monoclinic BaCuCrTe$_3$ (space group P2$_1$/m) was studied in r²SCAN+rVV10, where its largest local magnetic moment (spin contribution) equals 3.356 μ_B.

Neutral antisite Mn on the Mg sublattice in tetragonal MgMnPd$_6$ (space group I4mm) (simulation box of 32 atoms) was studied in hybrid DFT (HSE06), where its largest local magnetic moment (spin contribution) equals 4.497 μ_B.